DFT results

Ta2V2N3 (Fmmm); PBEsol; density of electronic states g(E) within roughly 0.4 eV on either side of the Fermi level 0.592 states/eV per atom; V4N3–Ta4N3 mixing energy (I4/mmm endmembers as reference) 39.34 meV per atom
Sn3Ge2 (F222); SOGGA; density of electronic states g(E) within roughly 0.4 eV on either side of the Fermi level 0.100 states/eV per atom